{"formula": "antipolar orthorhombic (Pbca) Hf₀.₅Zr₀.₅O₂ co-doped with 9.38 cat.% Ga and 9.38 cat.% P", "case": "0 GPa, Hf₁₃Zr₁₃Ga₃P₃O₆₄ quasirandom supercell, single configuration", "xc": "r²SCAN+rVV10", "remark": "not checked against measurements", "short lattice constant of the pseudocubic cell [Å]": 4.975, "intermediate edge length of the pseudocubic cell [Å]": 5.110, "longest pseudocubic axis [Å]": 5.210}
{"formula": "orthorhombic antipolar HfO₂ (space group No. 61, Pbca) containing scandium on 6.25% of its cation sites and charge-balancing oxygen vacancies on 1.56% of its O sites", "case": "+3% biaxial strain relative to the polar phase's (111) plane, lowest-energy orientation for this phase, one Hf₃₀Sc₂O₆₃ SQS cell", "xc": "DFT (r2SCAN)", "remark": "not checked against measurements", "short lattice constant of the pseudocubic cell [Å]": 5.088, "intermediate edge length of the pseudocubic cell [Å]": 5.122, "longest pseudocubic axis [Å]": 5.303}
{"formula": "magnesium and tantalum co-doped o-HfO₂ (Pbcn), dopant contents 6.25% Mg and 12.5% Ta of cation sites", "case": "0 GPa, Hf₂₆Ta₄Mg₂O₆₄ quasirandom supercell, single configuration", "xc": "DFT (r2SCAN)", "remark": "not checked against measurements", "short lattice constant of the pseudocubic cell [Å]": 4.873, "intermediate edge length of the pseudocubic cell [Å]": 5.199, "longest pseudocubic axis [Å]": 5.726}
{"formula": "Hf₀.₅Zr₀.₅O₂ in the polar orthorhombic Pca2_1 phase", "case": "+1% biaxial strain relative to the polar phase's (011) plane, lowest-energy orientation for this phase, one Hf₁₆Zr₁₆O₆₄ SQS cell", "xc": "DFT (PBEsol)", "remark": "not checked against measurements", "short lattice constant of the pseudocubic cell [Å]": 5.035, "intermediate edge length of the pseudocubic cell [Å]": 5.064, "longest pseudocubic axis [Å]": 5.295}
{"formula": "antipolar orthorhombic ZrO₂ (Pbca) with 6.25 cat.% La, 6.25 cat.% Sc and charge-compensating oxygen vacancies (3.12% of O sites)", "case": "0 GPa, Zr₂₈La₂Sc₂O₆₂ quasirandom supercell, single configuration", "xc": "DFT (PBEsol)", "remark": "not checked against measurements", "short lattice constant of the pseudocubic cell [Å]": 5.041, "intermediate edge length of the pseudocubic cell [Å]": 5.121, "longest pseudocubic axis [Å]": 5.262}
{"formula": "antipolar orthorhombic (Pbca) HfO2 with Ba on 6.25% of the cation sites and Ta on 12.5% of the cation sites", "case": "stress-free, one quasi-random Hf26Ta4Ba2O64 cell", "xc": "DFT (LDA)", "remark": "not checked against measurements", "short lattice constant of the pseudocubic cell [Å]": 4.984, "intermediate edge length of the pseudocubic cell [Å]": 5.033, "longest pseudocubic axis [Å]": 5.208}
{"formula": "Pca2₁ Hf₀.₅Zr₀.₅O₂ with 3.12% Be on cation sites, compensated by vacancies on 1.56% of O sites", "case": "-2% biaxial strain relative to the polar phase's (111) plane, lowest-energy orientation for this phase, one Zr₁₆Hf₁₅BeO₆₃ SQS cell", "xc": "r²SCAN+rVV10", "remark": "not checked against measurements", "short lattice constant of the pseudocubic cell [Å]": 5.002, "intermediate edge length of the pseudocubic cell [Å]": 5.040, "longest pseudocubic axis [Å]": 5.209}
{"formula": "P42/nmc-phase HfO₂ whose cation sites are 6.25% La and whose anion sites are 3.12% H", "case": "0 GPa, Hf₃₀La₂O₆₂H₂ quasirandom supercell, single configuration", "xc": "DFT (r2SCAN)", "remark": "not checked against measurements; the tetragonal cell is distorted, and is tetragonal only on average", "short lattice constant of the pseudocubic cell [Å]": 5.097, "intermediate edge length of the pseudocubic cell [Å]": 5.115, "longest pseudocubic axis [Å]": 5.213}